{"formula": "Ir(111) with one fcc-bound O atom per four top-layer Ir atoms (2×2 periodicity)", "case": "surface Ir atom (bonded to 9 Ir, and to O of the adsorbate; 1.2 Å below the adsorbate-free surface's top heavy atom) beside intact adsorbed AlMe2(OiPr), surface concentration Γ = 0.98 nm⁻²", "xc": "RPBE ΔSCF on r²SCAN+rVV10 geometries", "remark": "its lab check passed, but had no case like this; at best metastable, as a reacted form is lower", "Ir 4f7/2 binding energy (referenced to the Fermi level, calibrated to one measured line) [eV]": 60.54, "Ir 4f7/2 binding energy shift relative to the substrate peak [eV]": -0.27}
{"formula": "amorphous Al2O3 with 7.2 OH per nm²", "case": "reaction MoCl5 → MoCl4* + Cl* (with one of the surface's O pulled off it and onto the Mo in the product's settled form, so that the unit has no bond to the surface), 1.11 nm² cell", "xc": "rev-vdW-DF2//r²SCAN+rVV10", "remark": "not checked against measurements; one patch of a glass that a learned potential made; other bonds change too; the slab has a lower form", "reaction energy before product desorption, relative to the separated reactants, with the surface annealed [eV]": -2.60}
{"formula": "O_S in a puckered SnS single layer without substrate", "xc": "r²SCAN+rVV10 + spin-orbit coupling", "remark": "the same atoms are lower as another defect; one charge is never the lowest in HSE06 (negative U); such values missed their lab check", "(-/2-) charge transition level above the VBM [eV]": 1.97, "(-/2-) charge transition level below the CBM [eV]": -0.19, "(-1/-2) charge transition level relative to the vacuum level [eV]": -2.99}
{"formula": "gas-phase reaction NHBr2 → NBr2 + H", "xc": "PBE0-D3(BJ)", "interatomic distance from nitrogen to the hydrogen atom of the leaving ligand in the reactant [Å]": 1.019, "cumulative Wiberg-Mayer bond order of the leaving ligand to the remaining fragment": 0.87, "inverse compliance constant of the breaking bond [N/m]": 674, "Σq_Bader over the atoms of the leaving ligand, reactant state [e]": 0.41, "electronic dissociation energy with fragments kept at their geometries in the reactant [kJ/mol]": 361}
{"formula": "polar dissociation of an isolated In(O)H molecule to InH⁺ and O⁻ by electron impact", "xc": "CCSD(T)//ωB97X-D3(BJ)", "remark": "not checked against measurements", "0 K thermochemical threshold energy [eV]": 10.06}
{"formula": "gaseous La(OMe)3", "case": "name: trimethoxolanthanum", "xc": "PBE0-D3(BJ)//ωB97X-D3(BJ)", "remark": "not checked against measurements", "vertical ionization energy [eV]": 8.60, "adiabatic ionisation potential (AIP) [eV]": 8.12, "vertical first electron affinity [eV]": 0.40, "adiabatic electron affinity [eV]": 0.47, "vertical electron detachment energy of the anion [eV]": 0.61}
{"formula": "CH3NH* → CH3* + NH* on Si-terminated Mo5Si3(110)", "xc": "optB88-vdW//rev-vdW-DF2", "remark": "not checked against measurements", "ΔEr (each adsorbed species calculated separately) [eV]": -0.37}
{"formula": "bare TiC(100)", "case": "(dimethylamino)trimethylsilane adsorbed, 1.21 nm² cell", "xc": "transition-state theory on r²SCAN+rVV10", "remark": "not checked against measurements", "Arrhenius activation energy for molecular desorption (250 °C) [eV]": 0.99, "log10 A (s⁻¹), molecular desorption, 250 °C": 19.1, "log10[k_des,mol (s⁻¹)] at 150 °C": 7.3, "log10[k_des,mol (s⁻¹)] at 250 °C": 9.6, "log10[k_des,mol (s⁻¹)] at 350 °C": 11.1, "log10[k_des,mol (s⁻¹)] at 450 °C": 12.2}
{"formula": "α-cristobalite SiO2(101) with 4.9 Q3 silanols (single Si-OH) per nm²", "case": "reaction O-Zr(C5H5)(NMe2)2* + NH3 → O-Zr(C5H5)(NH2)(NMe2)* + HNMe2 (co-reactant's ligand exchange; following O-H* + ZrCp(NMe2)3 → O-Zr(C5H5)(NMe2)2* + HNMe2; the grafted Zr is bonded to one O of the surface), lateral cell area of 1.63 nm²", "xc": "transition-state theory on HSE06-D3(BJ)//r²SCAN+rVV10", "remark": "r2SCAN+rVV10 missed its lab check on barriers; a barrierless path may exist; a higher saddle may lie on the way; a lower path may exist; other bonds change too; the products lie above the transition state", "base-10 logarithm of the per-site rate (s⁻¹, per free site) of barrier crossing from the gas at 1 Torr and 100 °C": 0.4, "base-10 logarithm of the per-site rate (s⁻¹, per free site) of barrier crossing from the gas at 1 Torr and 200 °C": 0.5, "base-10 logarithm of the per-site rate (s⁻¹, per free site) of barrier crossing from the gas at 1 Torr and 300 °C": 0.6, "base-10 logarithm of the per-site rate (s⁻¹, per free site) of barrier crossing from the gas at 1 Torr and 400 °C": 0.7}
{"formula": "amorphous indium gallium zinc oxide with an atomic ratio of In:Ga:Zn = 5:1:3", "case": "O atom (bonded to 2 In, 1 Ga and 1 Zn at 1.84 to 2.44 Å), no defects, quench #2", "xc": "r2SCAN meta-GGA", "remark": "such values missed their lab check; a learned potential made the glass", "C_Q(¹⁷O) [MHz]": -3.96, "asymmetry parameter η of the electric field gradient tensor": 0.39}
{"formula": "C interstitial at the asymmetric Σ75 (3 -4 0)/(2 -11 10) grain boundary in fcc Cu (misorientation 52.2°)", "case": "site ranked 1 of 70 by stability with a machine-learned interatomic potential (1 = most stable), 1.04 solute atoms/nm²", "xc": "PBEsol + Landauer transport", "remark": "the same calculation in r2SCAN missed its lab check on pure metals' clean boundaries", "excess specific resistance relative to the clean boundary [fΩ m²]": 0.060, "area-specific resistance [fΩ m²]": 0.255, "1 − T̄ (T̄ = mean electron transmission probability) [%]": 23.0, "Landauer–Büttiker conductance per unit area [×10¹⁵ S/m²]": 0.9003}
{"formula": "HCl on C-type (bixbyite) In2O3(111) after fluorination to 3.4 bridging F per square nanometre", "case": "non-dissociative adsorption, θ = 0.56 nm⁻²", "xc": "HSE06-D3//r²SCAN+rVV10", "remark": "not checked against measurements; at best metastable, as a reacted form is lower in r2SCAN+rVV10", "adsorbate binding energy Eb (more negative = stronger binding) [eV]": -0.22}